Computed values

Hf_Al-Ti_Al in 2H-aluminum nitride (charge -1, spin 3/2, about C1 symmetry, nucleus: Ti with 4 N at 2.07 to 2.18 Å, part of the defect and with the most spin) was studied in hybrid DFT (HSE06) (remark: transition-metal guests' couplings missed their lab check; the ground state is unsure; much of the isotropic part may be the PAW potential's error; the orbital term is left out, and may be large), where its isotropic part of the ⁴⁷Ti hyperfine tensor equals 4.44 MHz.